Compound; Space group; Case; Functional; Remark; Electron affinity [eV]
Mo4S5Se2Te; -; neutral vacant Mo site (next to 5 S and 1 Te) in a sheet, 36-atom host supercell; HSE06; doubtful: the run may have ended in a false, metastable or unconverged electronic or spin state; 4.87
RbSb2Se4; P-1; (1 1 0) facet, 10.6 Å thick layer; r2SCAN; -; 3.18
NaAcPb2S4; I4/mmm; (1 0 0) facet, 8.9 Å thick layer; HSEsol; -; 3.06
Ca2SCl2; R-3m; two-dimensional structure, 2-layer stack; sX-LDA; -; 3.32
Ge3SeTe2; P3m1; (11-20) facet, 8.2 Å thick layer; PBEsol; -; 4.13
Ge2AlTaO6; -; Bi dopant on a Ge site in a sheet, 1-in-6 replacement; TASK; doubtful; 2.54
Cs2PdH4; P42/mnm; (100) surface, 6.1 Å film; WC; -; 0.52
RbSbO2; C2/c; (001) surface, 4.7 Å film; HSE06; -; 1.43
Ge3C2; Imm2; (1 1 0) facet, 11.4 Å thick layer; r2SCAN+SOC; -; 4.49
KMnVF6; P312; (11-20) facet, 10.9 Å thick layer; PBEsol; -; 4.23
AcFBrI; -; neutral I-on-Br antisite defect in a sheet, 36-atom host supercell; vdW-DF2; doubtful; 3.32
SiSn; Pnnm; (1 0 0) facet, 12.0 Å film with H-terminated surfaces; mBEEF; -; 3.62
RbLiTeCl6; P312; (11-20) facet, 9.9 Å thick layer; HSE06; -; 4.18
SrCoSeO6; P312; (11-20) facet, 9.7 Å thick layer; HSE06; -; 5.32
Pb3CdSSe3; Imm2; two-dimensional structure, 2-layer stack; SCAN; doubtful; 3.67
NaPSe3; P-1; (1 0 0) facet, 5.9 Å thick layer; SG4; -; 3.91
CsBi2F7; -; film, in (100) orientation,, about 7 Å thick, orientation given in the ordered crystal's axes, with hydrogen in place of the outermost fluorine; HSEsol; -; 2.59
MgCd2Se3; Imm2; (0 1 0) facet, 12.8 Å thick layer; r2SCAN; -; 4.21
B3P2As; P3m1; (11-20) surface, 8.1 Å film; SCAN+rVV10; -; 5.00
dicalcium silicate; C2/c; (0 0 1) facet, 14.9 Å thick layer; HISS; -; 1.87
α-sodium monouranate; -; (1 0 0) facet, 11.4 Å thick layer; HSE06; -; 3.12
cadmium stannate; C2/m; (1 1 0) facet, 12.5 Å thick layer; r2SCAN; -; 5.29
SrTeF6; C2/m; (0 1 0) facet, 9.5 Å thick layer; HSE06; -; 2.68
ScBi4SbTe9; Cm; two-dimensional structure, 2-layer stack; r2SCAN+D3(BJ); doubtful; 4.60